hybrid DFT (HSE06) predicts that ε-zinc hydroxide has a calculated VBM–CBM gap of 4.91 eV.
DFT (r2SCAN) predicts that ScPt2In2 intermetallic (#194) has a volumetric mass density of 10.32 g cm⁻³, an energy relative to competing phases of 93 meV per atom, an E_coh of 4.84 eV/atom and a density of states at the Fermi level of 0.75 per eV per atom.
DFT (r2SCAN) predicts that chromium titanium nitride (Cr3TiN4) (#187) has a net magnetic moment μ of 0.00 μB per atom.
Boltzmann equation in r2SCAN gives thallium indium sulfide (TlIn3S3) (#58) (temperature: 300) an average κ_L at 300 K (BTE, r2SCAN) of 1.01 W m⁻¹ K⁻¹, a lattice contribution to the thermal conductivity along the least conducting axis at 300 K, calculated by solving the BTE with the r²SCAN functional of 0.55 W m⁻¹ K⁻¹, a r2SCAN Boltzmann-transport lattice thermal conductivity anisotropy (highest/lowest direction) at 300 K of 3.03, an average phonon broadening relative to mode frequency at 300 K from the BTE with the r2SCAN functional of 2.62 % and an off-diagonal share of the lattice thermal conductivity at 300 K from r2SCAN Boltzmann transport of 11.24 %.
DFT (r2SCAN) gives zinc beryllium telluride (ZnBeTe2) (#115) a calculated VBM–CBM gap of 2.07 eV.
r2SCAN+rVV10 predicts that W4SiTe8 (#216) has a modulus of elasticity in shear of 49 GPa and an E of 121 GPa.
DFT (r2SCAN) predicts that the (110) surface of Fe2Pd (I4/mmm) has an E_surf of 1.91 J/m2.
r2SCAN+rVV10 predicts that titanium copper germanide (TiCuGe) (#62) has a modulus of elasticity in shear of 67 GPa and an E of 174 GPa.
DFT (r2SCAN) gives lithium palladium hydride (Li2PdH3) (#65) a net magnetic moment μ of 0.00 μB per atom.
hybrid DFT (HSE06) gives aluminum bismuth antimonide (Al4BiSb3) (#160) a calculated VBM–CBM gap of 1.44 eV.
DFT (r2SCAN) gives SrAl2Ge2 (Pnma) a ΔH_f of -0.45 eV/atom.
DFT (r2SCAN) gives the (0001) surface of Li5Cu2Si2 (P-3m1) an E_surf of 0.57 J/m2.